First-principles data

The $\mathrm{Tc_{Si}}$ defect in c-silicon (global-minimum configuration found for each charge state) was studied in DFT (r2SCAN), where its principal value of the isotropic elastic dipole tensor, P, for q = -1 and E$_{F}$ = E$_{VBM}$ (positive = expansive) equals -0.4 eV.